According to r2SCAN meta-GGA, Ca2MgPt3Zn4 in P-4m2 has a principal component of the electric field gradient at the calcium site of 2.42 ×10²¹ V/m², an EFG asymmetry parameter η at the Ca site of 0.15, a Ca quadrupolar coupling constant CQ (absolute value) of 2.39 MHz, a highest nuclear quadrupole resonance frequency of calcium of 0.510 MHz, a principal component of the electric field gradient at the magnesium site of 1.16 ×10²¹ V/m² and an EFG asymmetry parameter η at the Mg site of 0.00.
At the HSE06 hybrid DFT level, SrPb2(BO3)2 in P-3, trigonal shows a calculated smallest direct band-gap energy Eg,dir of 4.52 eV, a calculated E_gap with SO coupling of 4.31 eV and a calculated Eg^dir (with SOC) of 4.47 eV.
At the r2SCAN meta-GGA level, Ca2PaH8 in Immm, orthorhombic shows an orbital-resolved DOS at EF for Ca 3d (eV⁻¹ per Ca atom) of 0.049, an orbital-resolved DOS at EF for Pa 6d (eV⁻¹ per Pa atom) of 0.19, an orbital-resolved DOS at EF for Pa 5f (eV⁻¹ per Pa atom) of 1.26 and an orbital-resolved DOS at EF for H 1s (eV⁻¹ per H atom) of 0.002.
At the r2SCAN meta-GGA level, VFe5Al2 in I4/mmm, tetragonal shows an intraband plasma frequency of 4.04 eV, a √⟨v_F²⟩ of 3.60 ×10⁵ m/s, a λ × ρ0 of 12.5 ×10⁻¹⁶ Ω m², a plasma frequency along the direction where it is lowest of 3.47 eV, a maximum plasma energy ħω_p of 4.30 eV and a resistivity–mean free path product along the best axis of 11.8 ×10⁻¹⁶ Ω m².
According to r2SCAN meta-GGA, FeRuIrGe in F-43m, cubic has a magnetization of 0.99 T and a spin polarisation P(EF) of -62 %.
At the r2SCAN meta-GGA level, ZrTa8Nb2 in C2/m, monoclinic shows an elastic stiffness C11 of 240 GPa, an elastic stiffness C12 of 149 GPa, an elastic stiffness C13 of 147 GPa, an elastic stiffness C22 of 240 GPa, an elastic stiffness C23 of 147 GPa and an elastic stiffness C33 of 239 GPa.
According to r2SCAN meta-GGA, MgZr4Pd in P4/mmm, tetragonal has a heat of formation of -0.23 eV atom⁻¹.
According to r2SCAN meta-GGA, CrFe11Si4 in R-3m, rhombohedral has a magnetic moment of 0.00 μB per atom.